We ran optB88-vdW//rev-vdW-DF2 on the reaction Zr(C2H5)Cp2Cl* → ZrCp2Cl* + C2H5* on Al-terminated D023-ZrAl3(110) (remark: this method puts whole depositions too far uphill) and found that its ΔrE for separately adsorbed species is -0.68 eV.

We ran G0W0@ωB97X-D3(BJ)//ωB97X-D3(BJ) on gaseous BiH3 (name: bismuth trihydride) and found that its IE of occupied level 1, numbered from the top with degenerate levels merged is 10.0 eV.

We ran r2SCAN+rVV10 on a bismuth adatom on niobium (110) (remark: this method missed its lab check on metal adatoms) and found that its ΔE_ads from the free atom (negative = exothermic) is -4.092 eV.

We ran HSE06 (relaxed in HSE06) + transition-state theory with r2SCAN prefactors on O-vacancy defect in a-In-Ga-Zn-O of metal composition In:Ga:Zn = 1:2:1 (atomic) (site-averaged) (remark: a learned potential made the glass; not checked against measurements) and found that its log10 of the vacancy hop rate (s⁻¹), lowest-barrier hop, charge state +2, 100 °C is 4.8.

We ran DD-RSH-CAM on Li on Ga's site in α-Ga2O3 (R-3c) and found that its shortest Li–O separation, defect charge +3 is 1.78 Å, its Li off-site displacement, q = +3 is 0.57 Å, its shortest Li–O separation, defect charge 0 is 1.89 Å, its Li off-site displacement, q = 0 is 0.31 Å, its shortest Li–O separation, defect charge -2 is 1.99 Å and its Li off-site displacement, q = -2 is 0.11 Å.

When H2* → 2 H* on silicon-terminated tetragonal WSi2(112) precovered with 9.6 nitrogen atoms per square nanometre (slab cell with a surface area of 1.24 nm²) is calculated with harmonic transition-state theory on rev-vdW-DF2 (remark: this method missed its lab check on clean surfaces' barriers; the surface itself rearranges; the layer has a lower arrangement that the search missed; counts from the reactant's rearranged layer; the top may be too high, as its layer is in a higher form than the reactant's; may include a further rebuilding of the surface), the log10(k_rev/s⁻¹) at 300 °C, per site at unit coverages is -20.2.

We ran HSE06 + transition-state theory with r2SCAN prefactors on O-vacancy defect in a-In-Ga-Zn-O of metal composition In:Ga:Zn = 2:1:2 (atomic) (structure 1, 161 atoms per cell) (remark: a learned potential made the glass; not checked against measurements; corrected for the glass's own relaxation) and found that its defect diffusivity at 100 °C in charge state +2, as log10(D in cm²/s) is -20.8, its defect diffusivity at 200 °C in charge state +2, as log10(D in cm²/s) is -16.3 and its defect diffusivity at 300 °C in charge state +2, as log10(D in cm²/s) is -13.5.

We ran rev-vdW-DF2 on the band of the antisymmetric Si-Cl stretch of Cl bonded to Si (mixed with the skeletal bend at Si bonded to three Cl and O; 3 modes per cell) at the reacting site after the step Hf-O-H* + SiCl4 → Hf-O-SiCl3* + HCl (earlier: HfCl4 binds at O-H and loses Cl as HCl, then H2O replaces the grafted group's Cl with OH, releasing HCl (three times)) on low-cristobalite SiO2(101) (single-silanol coverage: 4.9 nm⁻²) (1.6 nm² per periodic cell) (remark: such values missed their lab check in r2SCAN+rVV10; the product may have lower forms) and found that its intensity-weighted centroid of the harmonic frequencies is 593 cm⁻¹.

We ran r2SCAN on HSE06 geometries on Ti on Al's site next to Zr on Al's site in wurtzite AlN (P63mc) (charge -1, spin 1/2, about Cs symmetry, nucleus: Ti with 4 N at 2.01 to 2.09 Å, part of the defect, 2.66 Å from the atom with the most spin) (remark: not checked against measurements; the ground state is unsure) and found that its nuclear quadrupole coupling constant CQ of ⁴⁷Ti is -33.1 MHz.

When inward diffusion of H at the Si-terminated TaSi2(10-12) surface (the most weakly bound atom of an adsorbed layer of 9.8 H atoms/nm² (10 per cell), with the others left on the surface, from its most stable site on the surface to that up to 2.15 Å deep, no tunneling) is calculated with BEEF-vdW + harmonic transition-state theory on rescaled rev-vdW-DF2 geometries and vibrations (remark: not checked against measurements; metastable, as a structure with another adatom moved lies lower), the decimal logarithm of the rate constant k in reciprocal seconds at 200 °C is 0.2, the decimal logarithm of the rate constant k in reciprocal seconds at 300 °C is 2.5 and the decimal logarithm of the rate constant k in reciprocal seconds at 400 °C is 4.1.

We ran r2SCAN on vacancy-mediated Be diffusion in Ta2C (P-3m1, No. 164) (substituting for Ta, as a complex with a vacant Ta site) (remark: this method missed its lab check) and found that its diffusion activation energy at constant vacancy concentration is 2.42 eV.

We ran PBEsol on r2SCAN geometries on substitutional Be on the Zr site in amorphous Zr41Si11N48 (site-averaged) (remark: not checked against measurements; a learned potential made the glass; only 1 site gave a value; sites were chosen for an easy hop of the host's atom) and found that its defect-pair binding energy with a neighbouring V_Zr (positive: attractive, negative: repulsive) is -0.65 eV and its relative activation energy for vacancy hopping vs Zr (barrier difference less binding) is -0.46 eV.

When the reaction Si-O + NH3 → Si-NH2 + H-O of one molecule with one Si-O bond in amorphous phase of TiSi2O6 (at one 1.66 Å bond between the attacked Si (bonded to 4 O) and the leaving O (bonded to 1 Si and 1 Ti, bond angle 142°), selected for its low transition state) is calculated with rev-vdW-DF2 on r2SCAN+rVV10 geometries (remark: not checked against measurements; a learned potential made the glass; other bonds change too; the search is unsure in glasses with a metal; counted from a lower form of the glass), the pre-reactive complex energy relative to the separated reactants (free molecule and empty glass) is -0.18 eV.

We ran r2SCAN+rVV10//rev-vdW-DF2 on the reaction Hf(CH3O)(MeCp)2(NH3)* → Hf(CH3O)(MeCp)2* + NH3* on Hf/N-terminated HfN(100) (remark: the same calculation in rev-vdW-DF2 missed its lab check) and found that its barrier height from the adsorbed reactant to the transition state is 1.11 eV.

When an O atom (bonded to 4 In at 2.10 to 2.26 Å) in amorphous In-Zn oxide (In:Zn = 5:1) (defect-free, quenched sample 4) is calculated with r2SCAN with semicore states (remark: such values missed their lab check; a learned potential made the glass), the ¹⁷O quadrupole coupling C_Q (eQV_zz/h) is 1.36 MHz.

When an added oxygen atom in amorphous Cu50Zr50 (zero-point energy omitted, average of the model structures) is calculated with RPBE on rescaled r2SCAN geometries (remark: not checked against measurements; a site's energy may be too low, if the glass itself settled; a most stable site has a host atom moved to another place, and a lower one may have been missed; for H in metallic glasses such barriers are mostly above the measured ones; a learned potential made the glass), the activation energy for diffusion Qd is 1.58 eV.